Computed values

## diffusion of the Al self-interstitial along the metastable form of the coincidence interface of NiAl(110) with N-terminated wurtzite AlN(000-1), matched at 8:11 surface cells, rotated by 12.4°, AlN strained by 3.7% and -2.7%
RPBE results
remark: the same calculation in r2SCAN missed its lab check; an idealized interface; the defect's lowest form includes an antisite, and might come apart; the clean interface may be only metastable
E_seg relative to the same defect in bulk NiAl (negative = bound): -5.08 eV

## diffusion of the Al vacancy along the coincidence interface of NiAl(110) with two sheets of graphene, commensurate 9:20 surface cells, θ = 30°, ε(graphene) = 0.8%, -1.2%
rev-vdW-DF2 results
remark: the same calculation in r2SCAN missed its lab check; an idealized interface
E_seg relative to the same defect in bulk NiAl (negative = bound): 0.16 eV

## diffusion of the Al vacancy along the coincidence interface of NiAl(110) with bcc Ta(110), coincidence lattice with 2:3 surface cells, θ = 0°, ε(Ta) = 0.1%, 0.1%
RPBE results
remark: the same calculation in r2SCAN missed its lab check; an idealized interface
E_seg relative to the same defect in bulk NiAl (negative = bound): -0.20 eV

## diffusion of the interstitial O along the Σ5 (310)[001] symmetric tilt grain boundary in CsCl-type NiAl
RPBE results
remark: not checked against measurements
E_seg relative to the same defect in bulk NiAl (negative = bound): -1.91 eV